First-principles data

Within MACE-MPA-0 (machine-learned potential), In4AlGa3O12 in R3 (remark: doubtful: the cell and its end members may not have kept one structure) is found to have an excess enthalpy over a mechanical mixture of R3c InAlO<sub>3</sub> and R3c InGaO<sub>3</sub> of 2.731 meV per atom. In<sub>2</sub>AlGaO<sub>6</sub> in R3, no. 146 was studied in GGA-PBE (remark: doubtful: it includes the strain energy of another functional's geometry), where its excess enthalpy over a mechanical mixture of R3c InAlO<sub>3</sub> and R3c InGaO<sub>3</sub> equals 3.756 meV per atom.